Calculated properties

Bi_4 cluster on the clean TiC(100) surface, most favorable lying-down configuration
functional: r2SCAN+rVV10
smallest Bi-Bi separation within the cluster: 3.04 Å
distance to the nearest surface C atom: 2.26 Å
Σq_Bader over the cluster atoms: 0.46 e
net spin magnetisation of the cluster by Hirshfeld partitioning: 0.0 μB
adhesion energy from a single-point free-cluster reference at the supported geometry (positive if bound): 7.50 eV

an intermediate of the gas-phase oxidative addition Ru(CO)3 + GeH4 → RuH(GeH3)(CO)3, singlet, with both the old and the new bonds
functional: r2SCAN-D4//ωB97X-D3(BJ) (ωB97X-V for some structures)
remark: not checked against measurements
H$_{rel}$ (298 K, separated reactants as zero): -119.7 kJ mol⁻¹

amorphous In-Ga-Zn-O (In:Ga:Zn = 1:3:2), O atom (bonded to 2 In and 1 Ga; 3.21 Å from the defect) at interstitial H (charge +1; as a hydroxyl; nearest metals Ga at 2.5 Å, Ga at 2.5 Å, Ga at 3.3 Å, Zn at 3.4 Å and Ga at 3.5 Å)
functional: DFT-r2SCAN
remark: not checked against measurements; a learned potential made the glass; without the cell's charged background, about 0.2 eV higher per unit of positive charge; with the core hole its sign may differ
initial-state O 1s core-level binding energy shift relative to the O average in the defect-free film: 0.09 eV
O 1s binding energy shift in the initial-state approximation, relative to the same atom without the defect: 0.02 eV

AlN, Ti$_{\mathrm{Al}}$–Ca$_{\mathrm{Al}}$ complex, charge +1, spin 1/2, about C1 symmetry, nucleus: Al with 4 N at 1.85 to 1.90 Å, 1.9 Å from the atom with the most spin, the lower in isotropic coupling's size of 2 such
functional: DD-PBE0 on HSE06 geometries
quadrupole coupling constant C$_Q$(²⁷Al): 6.10 MHz
Voronoi spin population of the atom: -0.004 electrons

manganese adatom on a free-standing trigonal-prismatic (2H) WSe$_2$ monolayer
functional: DFT-HSE06
remark: such sites, shapes and spins missed their lab check
total spin magnetization for charge state +1: 6 μB
nearest-neighbour Mn–Se distance in charge state +1: 2.74 Å
h_Mn above the outer atomic plane (q = +1): 1.93 Å
net atomic charge of Mn from Bader analysis, charge state +1: 0.78 e
total spin magnetization for charge state 0: 5 μB
nearest-neighbour Mn–Se distance in charge state 0: 3.35 Å

a 4-atom Ni cluster on bare wurtzite ZnO(10-10), unreacted with the surface
functional: HSE06+D3(BJ)//r2SCAN+rVV10
remark: the same calculation in r2SCAN+rVV10 missed its lab check; the flat form isn't level
ΔE(upright or heaped − flat-lying): 0.59 eV

bare Au(111), Cl atom (bonded to 3 Au of the surface) of the adsorbed product of the step MoCl5 → MoCl4* + Cl*, coverage 0.86 per nm²
functional: RPBE ΔSCF on r2SCAN+rVV10 geometries
remark: not checked against measurements; the real surface's full reconstruction is left out; the product may have lower forms
Cl 2p3/2 BE shift (after adding the work function of the surface without adsorbates, reference: Cl attached to H in HCl vapor): -4.94 eV

GaN, Nb$_{\mathrm{Ga}}$ center, charge +1, spin 1/2, about C1 symmetry, nucleus: Ga with 4 N at 1.93 to 1.96 Å, 3.28 Å from the atom with the most spin, the higher in isotropic coupling's size of 2 such
functional: DFT-HSE06
⁶⁹Ga quadrupole coupling constant: 10.5 MHz
quadrupole asymmetry parameter: 0.64
Voronoi spin population of the atom: 0.010 electrons
N$_s$↑ − N$_s$↓ in the atom's PAW sphere: 0.005 electrons
integrated p spin density inside the atomic PAW sphere: 0.006 electrons
d-projected spin magnetization within the atom's PAW sphere: 0.001 electrons